Crystal  Space group  Case  Functional  Remark  Result
gaseous CoCp(NCMe)⁻  -  doublet, anion of: (acetonitrile)(cyclopentadienyl)cobalt  ωB97X-D3(BJ)  -  shortest central atom–ligand distance d(Co–C) 2.141 angstrom; center-to-ligand d_max(Co–C) 2.173 angstrom; distance between Co and N 1.902 angstrom; Cp–Co–N bond angle 157 degrees
N2 on Mo(110) with 1.7 preadsorbed C6H6 per nm²  -  1.75 nm² cell  rev-vdW-DF2  this method missed its lab check on clean surfaces; the clean surface's cell may differ in width  coverage-induced change in adsorption energy from the clean surface (positive if weaker) -0.04 eV
a-GaZnO (Ga:Zn = 1:2)  -  O atom (bonded to 1 Ga and 2 Zn; 2.67 Å from the defect) at an O vacancy holding one H (charge -1; as H on metal; the missing O was bonded to 1 Ga and 2 Zn; nearest metals Zn at 1.4 Å, Ga at 1.6 Å, Zn at 2.3 Å, Zn at 3.2 Å and Zn at 3.3 Å)  HSE06 on r²SCAN geometries  such values missed their lab check; a learned potential made the glass; metals trap two of the electrons, and in HSE06 such forms are almost never as stable as charge +1  ¹⁷O quadrupolar coupling constant C_Q 5.05 MHz
hexagonal Si2Ta  P6_222, #180  Pd_Si defect, rich limits set by the pure elements or spontaneous vacancies, ignoring other compounds  r2SCAN meta-GGA  not checked against measurements  Pd impurity formation energy in the Ta-rich limit, referenced to bulk Pd 0.03 eV; Pd impurity formation energy in the Si-rich limit, referenced to bulk Pd 0.72 eV
initially bare TiN(100), then modified (added Cl: 5.6 per nm²)  -  recoil ejection of TiCl from the surface, kick along the outward normal to the group TiCl as a whole, which has 5 Ti-N bonds to the surface and whose Ti lies 2.25 Å below the highest atom, 0.71 nm² cell at 0 K, one trajectory after a recoil of 8.294 eV  r²SCAN molecular dynamics  -  increase in potential energy at t = 13.46 fs 0.85 eV; increase in potential energy at t = 24.62 fs 2.22 eV; increase in potential energy at t = 39.5 fs 4.23 eV; increase in potential energy at t = 59.07 fs 5.21 eV; increase in potential energy at t = 87.14 fs 6.28 eV; increase in potential energy at t = 118.01 fs 6.75 eV
CCCHCHCO adsorbed on Rh(100)  -  -  rev-vdW-DF2  -  adsorbate net charge from Bader charge analysis -1.03 e; adsorption-induced work function change at a coverage of one adsorbate per 1.16 nm² -0.31 eV; upper end of the adsorbate's harmonic vibrational spectrum 3032 cm-1
polar orthorhombic (Pca21) Hf0.5Zr0.5O2 with Sn on 6.25% of the cation sites  -  (111) film at +2% biaxial strain, one quasi-random Hf15Zr15Sn2O64 cell, uniform polarization reversal through the tetragonal structure  GGA-PBEsol  not checked against measurements  ferroelectric switching barrier 44.0 meV per formula unit; energy of the switched state referenced to the as-built state, dopants staying on the same sites 3.9 meV per formula unit; switched charge density along c divided by two (P_s) 46.0 μC/cm²
silanol-terminated SiO2 (α-cristobalite, (101) face) with 4.9 single ≡Si–OH sites per nm²  -  C atom (in a molecule with no bond to the surface; bonded to 2 H, O and C; one of 2 alike) of intact adsorbed ethylene glycol, coverage 0.61 per nm²  r²SCAN ΔSCF on r²SCAN+rVV10 geometries  its lab check passed, but had no case like this  E_B(C 1s) (adsorbate-free surface E_vac = 0, calibrated to one experimental line) 292.55 eV
cubic Al2Pt  Fm-3m, #225  S bound to the Al vacancy, S next to 4 Pt and 6 Al, including the vacancy's formation, S taken from H2S with release of H2, removed Al referred to the pure element  RPBE on rescaled r²SCAN geometries  not checked against measurements  solution energy without ZPE correction 1.84 eV; energy of dissolution (r2SCAN ZPVE included) 1.74 eV
gas-phase dissociation RuH(hfac)(CO)2 → Ru(hfac)(CO)2 + H  -  hfac: hexafluoroacetylacetonato  r²SCAN-D4//ωB97X-D3(BJ)  not checked against measurements  bond dissociation energy at 0 K 2.86 eV
rhombohedral GaInO4Zn  R3m, #160  B_i defect, ordered model, charge +3, no free-carrier scattering, 1e20 defects/cm³, averaged over directions  HSE06 (partly with r²SCAN force constants) + T-matrix and Boltzmann transport  the same calculation in r2SCAN missed its lab check on dopants that give free carriers; the defect's scattering is probably a little low; the real, disordered material conducts heat much less well; probably a little high, from the phonon mesh  lattice thermal conductivity reduction at 300 K 42 %; additional thermal resistivity at 300 K 29 m K/kW
hydroxylated monoclinic HfO2(001), with 7.6 bridging OH per nm²  -  C atom (bonded to H, 2 C and Hf, and to Hf of the surface) of intact adsorbed HfCp(NMe2)3, coverage 0.95 per nm²  HSE06 ΔSCF on r²SCAN+rVV10 geometries  its lab check passed, but had no case like this; partly dissociated, with a bond stretched by over 18%; at best metastable, as a reacted form is lower  E_B(C 1s) (adsorbate-free surface E_vac = 0, calibrated to one experimental line) 288.75 eV